First-principles data

Formula & Space group & System & Method & Seebeck coefficient (1e+18 cm⁻³ doping, 600 K) [μV K⁻¹] & Seebeck coefficient (1e+19 cm⁻³ doping, 600 K) [μV K⁻¹] & Seebeck coefficient (1e+20 cm⁻³ doping, 600 K) [μV K⁻¹] & Seebeck coefficient (1e+21 cm⁻³ doping, 600 K) [μV K⁻¹] \\
\hline
BaCa$_2$Bi$_2$ & P$\bar{3}$m1 & valence-band holes & HSE06 + spin-orbit coupling & 591 & 396 & 225 & 110 \\